AgHg2GaSe4 [I-42m] by HSE06+SOC -> electron effective mass 0.07 m0
IrP3O9 [Cc] by DFT-r2SCAN -> electron effective mass 5.50 m0
BaAg2SiTe2S2 [C2, No. 5] by r²SCAN+rVV10 -> electron effective mass 0.47 m0
CdZrCl6 [P-31m, No. 162] by r²SCAN+rVV10 -> electron effective mass 6.00 m0
CaLaCoFeO6 [Pc, No. 7] by r²SCAN+U -> electron effective mass 1.00 m0
BaPb2O2S [P2_1/m, No. 11] by r²SCAN+rVV10 -> electron effective mass 0.61 m0
CsAc2F7 [Cmmm] by DFT-r2SCAN -> electron effective mass 0.57 m0
Pa2MoO6 [I4/mmm] by DFT-r2SCAN -> electron effective mass 1.40 m0
Rb2AgCrS4 [Fddd] by r²SCAN+rVV10 -> electron effective mass 11.00 m0
In2AlCrO6 [R3, No. 146] by r²SCAN+U -> electron effective mass 0.36 m0
KGeH3 [P2_1/m, No. 11] by DFT-r2SCAN -> electron effective mass 0.62 m0
Zn3V2O8 [C2/c, No. 15] by DFT-r2SCAN -> electron effective mass 3.90 m0